Calculations on C diffusing interstitially in titanium monosilicide (#62) (∥ [010] (fastest axis), P_CH4 = P_H2 = 1 bar, dilute behavior assumed, formation of compound phases excluded) with PBEsol + harmonic transition-state theory on rescaled r2SCAN geometries and vibrations (remark: not checked against measurements; reaching this path from the most stable site may cost more) yield a common logarithm of the permeability coefficient in atoms per metre per second at 100 °C of -27.1, a common logarithm of the permeability coefficient in atoms per metre per second at 400 °C of -2.8 and a common logarithm of the permeability coefficient in atoms per metre per second at 800 °C of 8.7.
Calculations on an O atom (bonded to 2 In and 2 Zn; to 2 In and 1 Zn without the defect; 2.46 Å from the defect) at interstitial H (charge -1; as H on metal; nearest metals Zn at 1.8 Å, In at 1.9 Å, Zn at 2.5 Å, In at 3.4 Å and Zn at 3.5 Å) in non-crystalline InGaZnO4 formed by cooling at 3 kelvin per picosecond with LAK on r2SCAN geometries (remark: such values missed their lab check; a learned potential made the glass; usually not the lowest form at this charge; includes a lasting rearrangement of the glass) yield a ¹⁷O C_Q of -1.94 MHz.
Calculations on the reaction CH3C(CH2)CH3* → CH3C(CH)CH3* + H* on Rh(111) with rev-vdW-DF2 (remark: this method missed its lab check) yield an E_a from the adsorbed reactant of 0.40 eV and an apparent activation barrier, referenced to the gas-phase reactant of -0.89 eV.
With rev-vdW-DF2, we obtain for CH3CH(CH)NC(CH3)O on Co(0001) a d(C_ads–Co_surf), shortest of 1.94 Å, a d(N_ads–Co_surf), shortest of 1.94 Å, a d(O_ads–Co_surf), shortest of 1.95 Å, a d_max(C-C) within the adsorbate of 1.54 Å, a longest carbon-nitrogen bond length in the adsorbate of 1.48 Å and a length of the C–O bond in the adsorbed state of 1.29 Å.